Calculated properties

According to r²SCAN+D3(BJ), GaAl6As7 (I-4m2) has a computed widest gap near the Fermi level of 1.773 eV and a computed gap between filled and empty levels of 1.773 eV. According to r²SCAN+SOC, the (001) surface of RuRh2 (I4/mmm) (17.0 Å film) has a density of states within about 0.2 eV of the Fermi level of 1.068 states/eV per atom.